Calculated properties

* Cs2CdTe2 in Ibam, (120) surface: r²SCAN+rVV10 surface energy 0.2 J/m2
* TaV₅C₃ in C2/m, monoclinic, (310) surface: DFT (r2SCAN) surface energy 2.8 J/m2